Calculated properties

Within DFT (r2SCAN), CsPr3Ru4Ir4Si8 (P4/mmm) (remark: 4f moments left out) is found to have a magnetic moment per atom of 0.00 μB per atom.
Within r2SCAN+rVV10, LiCuCdSiSe4 (Pc) is found to have a magnetic moment per atom of 0.00 μB per atom.
Within DFT (r2SCAN), Ca2SeS (P6_3/mmc) is found to have a magnetic moment per atom of 0.00 μB per atom.
NaNbO2 (P-6m2) was studied in DFT (r2SCAN), where its magnetic moment per atom equals 0.00 μB per atom.
NiMn2TiO6 (R-3) was studied in r2SCAN+U, where its magnetic moment per atom equals 0.00 μB per atom.
GaSbO4 (I4_1md) was studied in DFT (r2SCAN), where its magnetic moment per atom equals 0.00 μB per atom.
Within DFT (r2SCAN), PdPtSi2 (Pmn2_1) is found to have a magnetic moment per atom of 0.00 μB per atom.
Li2TiN2 (Pmma) was studied in DFT (r2SCAN), where its magnetic moment per atom equals 0.00 μB per atom.
Cd16PdTe16 (I-43m) was studied in DFT (r2SCAN), where its magnetic moment per atom equals 0.00 μB per atom.
Within r2SCANh, Ag12Ir11AsS24 (P-3m1) is found to have a magnetic moment per atom of 0.00 μB per atom.
LiCuWO4 (R-3) was studied in r2SCAN+U, where its magnetic moment per atom equals 0.00 μB per atom.
Within hybrid DFT (HSE06), AlSb (F-43m) is found to have a magnetic moment per atom of 0.00 μB per atom.